Computed values

We ran HSE06-D3(BJ)//r²SCAN+rVV10 with a ωB97M-V cluster correction on the etch step (*O)2(*SiCl)SiCl + HCl(g) → (*O)(*SiCl)SiCl2 + *OH (HCl breaking the Si-O back bond; O inserted in two of its back bonds) on Si(100)(2×1) with two Cl atoms per dimer (one on each Si) (1.18 nm² slab model) (remark: r2SCAN+rVV10 missed its lab check on barriers) and found that its activation energy from the adsorbed state is 1.65 eV, its transition-state energy relative to the separated reactants is 1.50 eV, its reverse barrier height is 1.14 eV and its overall activation energy (maximum energy increase from any state to any subsequent state) is 1.65 eV.